First-principles data

Formula  Symmetry  Functional  aa component of the lattice thermal conductivity tensor at 300 K (BTE with r2SCAN force constants) [W m⁻¹ K⁻¹]  Lattice thermal cond. κ_latt ∥ b (T = 300 K, r2SCAN, Boltzmann eq.) [W m⁻¹ K⁻¹]  c-axis lattice thermal conductivity at 300 K from the Boltzmann transport equation with r2SCAN [W m⁻¹ K⁻¹]  Λ at κ_cum/κ_L = 0.5 (r2SCAN phonon BTE, 300 K) [nm]  Lattice contribution to the thermal conductivity at 300 K (directional average, single isotope per element, r2SCAN + BTE) [W m⁻¹ K⁻¹]  4-phonon to total scattering rate ratio for heat-carrying modes (phonon BTE, r2SCAN, 300 K) [%]  observed
CaTa2O6  No. 62  r2SCAN  4.27  9.82  3.69  23.2  5.98  5.3  -
MgSbF5  No. 14  r2SCAN  2.23  1.85  1.79  10.7  1.87  14.6  -
ordered Hg0.5Zn0.5Te  No. 122  r2SCAN+rVV10  1.05  1.05  1.09  38.4  1.07  32.0  -
ZnAlON  No. 26  r2SCAN  40.43  25.59  27.64  205.4  32.51  7.6  -
LiNbO3-type ZnSnO3  -  r2SCAN  7.70  7.70  8.80  63.0  8.16  12.5  -
BaSi4O9  No. 188  r2SCAN  3.39  3.39  8.90  7.9  5.33  8.9  -
ZnIn2SnO6  No. 146  r2SCAN  7.14  7.14  6.73  59.0  7.05  7.9  -
In2Se3  No. 9  r2SCAN+rVV10  2.41  1.69  2.71  46.8  2.24  17.5  In2Se3 (α): thermal conductivity 1.05 W/(m K) (300 K); In2Se3 (β, R-3m): thermal conductivity 60 W/(m K) (in the basal plane, 35 nm thick layer, micro-Raman with FEA)